Calculated properties

gaseous BH2(PH3)⁻, singlet, rearranged, anion of: dihydrido(phosphine)boron by ωB97X-D3(BJ) => shortest B-H distance 1.227 Å, B-P distance 1.995 Å
gaseous BH3(PMe3)⁺, doublet, cation of: trihydrido(trimethylphosphine)boron by ωB97X-D3(BJ) => shortest B-H distance (center to ligand) 1.185 Å, longest B-H distance (center to ligand) 1.286 Å, B-P distance 1.906 Å, smallest H-B-H angle 48 degrees, largest H-B-H angle 116 degrees, smallest H-B-P angle 115 degrees